DFT results

- CsCaScF6 (Imma, orthorhombic): r2SCAN with spin–orbit coupling valence spin splitting 0.00 meV, valence spin splitting coefficient α 0.00 eV Å, conduction spin splitting 0.00 meV, conduction spin splitting coefficient α 0.00 eV Å
- Ca4Mg[B4O6(OH)6](CO3)2 (C2/m): r2SCAN with spin–orbit coupling valence spin splitting 0.00 meV, valence spin splitting coefficient α 0.00 eV Å, conduction spin splitting 0.00 meV, conduction spin splitting coefficient α 0.00 eV Å
- C11H11BrO2S (P-1, triclinic): r2SCAN with spin–orbit coupling valence spin splitting 0.00 meV, valence spin splitting coefficient α 0.00 eV Å, conduction spin splitting 0.00 meV, conduction spin splitting coefficient α 0.00 eV Å
- CsP4H7 (P1): r2SCAN with spin–orbit coupling valence spin splitting 0.00 meV, conduction spin splitting 3 meV
- GaSeBr7 (Pc): r2SCAN with spin–orbit coupling valence spin splitting 40 meV, valence spin splitting coefficient α 0.24 eV Å, conduction spin splitting 23 meV
- potassium hexacyanoplatinate(IV) (K2Pt(CN)6) (P-31m, trigonal): r2SCAN with spin–orbit coupling valence spin splitting 0.00 meV, valence spin splitting coefficient α 0.00 eV Å, conduction spin splitting 0.00 meV, conduction spin splitting coefficient α 0.00 eV Å
- palladium pyrophosphate (Pd2P2O7) (C2/m, monoclinic): r2SCAN with spin–orbit coupling valence spin splitting 0.00 meV, valence spin splitting coefficient α 0.00 eV Å, conduction spin splitting 0.00 meV, conduction spin splitting coefficient α 0.00 eV Å
- Y2GeCl2 (P-3m1): r2SCAN with spin–orbit coupling valence spin splitting 0.00 meV, valence spin splitting coefficient α 0.00 eV Å, conduction spin splitting 0.00 meV, conduction spin splitting coefficient α 0.00 eV Å